Formula; Case; Functional; Remark; Result
amorphous indium zinc oxide with an atomic In:Zn ratio of 1:3; "O atom (bonded to 1 In and 3 Zn; 3.01 Å from the defect) at an O vacancy (charge 0; the missing O was bonded to 2 In and 2 Zn; nearest metals In at 1.7 Å, Zn at 2.3 Å, In at 2.5 Å, Zn at 2.6 Å and Zn at 3.1 Å)"; LAK on r²SCAN geometries; "such values missed their lab check; a learned potential made the glass; it may ionize in a larger cell; includes a lasting rearrangement of the glass"; ¹⁷O NMR quadrupolar coupling parameter C_Q 2.49 MHz
a-In–Ga–Zn–O with cation ratio In:Ga:Zn = 1:3:6; "O atom (bonded to 1 Ga and 2 Zn; to 1 Ga and 3 Zn without the defect; 3.81 Å from the defect) at an O vacancy holding two H (charge 0; as two H on metals; the missing O was bonded to 1 In, 1 Ga and 2 Zn; nearest metals Ga at 1.8 Å, Zn at 1.8 Å, Zn at 2.5 Å, In at 2.9 Å and Zn at 3.5 Å)"; HSE06 on r²SCAN geometries; "such values missed their lab check; a learned potential made the glass; includes a lasting rearrangement of the glass"; ¹⁷O NMR quadrupolar coupling parameter C_Q 6.00 MHz
low-density non-crystalline InGaZnO4 (mass density 4.75 g/cm³); "O atom (bonded to 2 In and 2 Zn; 2.98 Å from the defect) at an O vacancy holding two H (charge +2; as one H on metal and a hydroxyl; the missing O was bonded to 2 In, 1 Ga and 1 Zn; nearest metals Ga at 1.9 Å, In at 2.2 Å, In at 2.6 Å, Zn at 2.6 Å and Zn at 3.5 Å)"; DFT-r2SCAN; "such values missed their lab check; a learned potential made the glass"; "¹⁷O NMR quadrupolar coupling parameter C_Q -2.23 MHz; EFG asymmetry parameter η 0.56"
amorphous gallium zinc oxide with an atomic Ga:Zn ratio of 2:1; "O atom (bonded to 2 Ga and 2 Zn; 3.82 Å from the defect) at interstitial H (charge -1; as a hydroxyl; nearest metals Ga at 2.4 Å, Ga at 2.4 Å, Ga at 2.5 Å, Ga at 2.5 Å and Ga at 2.6 Å)"; HSE06 on r²SCAN geometries; "such values missed their lab check; a learned potential made the glass; metals trap two of the electrons, and in HSE06 such forms are almost never as stable as charge +1"; ¹⁷O NMR quadrupolar coupling parameter C_Q -2.97 MHz
amorphous indium zinc oxide with an atomic In:Zn ratio of 1:5; "O atom (bonded to 1 In and 3 Zn; 3.90 Å from the defect) at an O vacancy (charge +2; the missing O was bonded to 4 Zn; nearest metals Zn at 1.9 Å, Zn at 2.3 Å, Zn at 2.3 Å, Zn at 2.6 Å and Zn at 3.1 Å)"; DFT-r2SCAN; "such values missed their lab check; a learned potential made the glass; the sign means little, as η is near 1"; "¹⁷O NMR quadrupolar coupling parameter C_Q -1.94 MHz; EFG asymmetry parameter η 0.98"
a-In–Ga–Zn–O with cation ratio In:Ga:Zn = 4:2:3; "O atom (bonded to 3 In and 1 Zn; 3.80 Å from the defect) at interstitial H (charge -1; as H on metal; nearest metals Ga at 1.8 Å, In at 1.8 Å, Zn at 2.5 Å, In at 2.8 Å and Ga at 2.8 Å)"; HSE06 on r²SCAN geometries; "such values missed their lab check; a learned potential made the glass; usually not the lowest form at this charge"; ¹⁷O NMR quadrupolar coupling parameter C_Q 3.02 MHz
amorphous In-Ga oxide (In:Ga = 1:2); O atom (bonded to 2 In and 1 Ga at 1.89 to 2.15 Å), defect-free, quenched sample 1; HSE06 on r²SCAN geometries; "such values missed their lab check; a learned potential made the glass"; ¹⁷O NMR quadrupolar coupling parameter C_Q 5.18 MHz
a-In–Ga–Zn–O with cation ratio In:Ga:Zn = 1:4:1; "O atom (bonded to 2 Ga and 1 Zn; 2.76 Å from the defect) at an O vacancy holding one H (charge -1; as H on metal; the missing O was bonded to 1 In and 2 Ga; nearest metals Ga at 1.4 Å, In at 1.9 Å, Ga at 2.1 Å, In at 3.4 Å and Ga at 3.5 Å)"; HSE06 on r²SCAN geometries; "such values missed their lab check; a learned potential made the glass; metals trap two of the electrons, and in HSE06 such forms are almost never as stable as charge +1"; ¹⁷O NMR quadrupolar coupling parameter C_Q 6.23 MHz
a-In–Ga–Zn–O with cation ratio In:Ga:Zn = 3:1:2; O atom (bonded to 4 In at 2.15 to 2.30 Å), no defects, quench #4; r²SCAN with semicore states; "such values missed their lab check; a learned potential made the glass"; ¹⁷O NMR quadrupolar coupling parameter C_Q -1.60 MHz
In2O3 with an amorphous structure; "O atom (bonded to 4 In; 3.35 Å from the defect) at interstitial H (charge -1; as a hydroxyl; nearest metals In at 2.9 Å, In at 2.9 Å, In at 2.9 Å, In at 3.0 Å and In at 3.0 Å)"; HSE06 on r²SCAN geometries; "such values missed their lab check; a learned potential made the glass; it may ionize in a larger cell; metals trap two of the electrons, and in HSE06 such forms are almost never as stable as charge +1; includes a lasting rearrangement of the glass; the sign means little, as η is near 1"; ¹⁷O NMR quadrupolar coupling parameter C_Q -2.59 MHz
Ga2O3 with an amorphous structure; O atom (bonded to 3 Ga at 1.85 to 1.95 Å), no defects, quench #4; HSE06 on r²SCAN geometries; "such values missed their lab check; a learned potential made the glass"; ¹⁷O NMR quadrupolar coupling parameter C_Q 4.88 MHz
amorphous In-Ga oxide (In:Ga = 1:1); "O atom (bonded to 1 In and 2 Ga; 2.92 Å from the defect) at interstitial H (charge +1; as a hydroxyl; nearest metals In at 2.7 Å, Ga at 2.7 Å, In at 2.7 Å, Ga at 2.8 Å and In at 2.9 Å)"; LAK on r²SCAN geometries; "such values missed their lab check; a learned potential made the glass; includes a lasting rearrangement of the glass"; ¹⁷O NMR quadrupolar coupling parameter C_Q 5.07 MHz